[r2SCAN+rVV10] SiMe3(NMe2) adsorbed on a free monolayer of MoS2, coverage 0.72 per nm², intact: closest-contact distance between adsorbate H and surface S atoms not bonded to each other = 2.88 Å, largest change in Si-N bond length on adsorption = 0.012 Å